optB88-vdW//rev-vdW-DF2 predicts that the reaction HCl* + O* → OH* + Cl* on Si-terminated NbSi2(10-12) (remark: not checked against measurements; the surface itself rearranges) has a ΔE_rxn (species adsorbed separately) of -0.88 eV.